compound & method & remark & adatom-surface atom exchange rate per path at 25 °C [s⁻¹] & adatom-surface atom exchange rate per path at 100 °C [s⁻¹] \\
\hline
W_1 on Cu(110) & transition-state theory on PBEsol with r2SCAN+rVV10's prefactor & the same calculation in r2SCAN+rVV10 missed its lab check on barriers; the adatom is metastable, as it's lower once it enters or rearranges the surface; functionals disagree on its spin; the prefactor is assumed, and may be tenfold off & 5.3e+10 & 1.2e+11 \\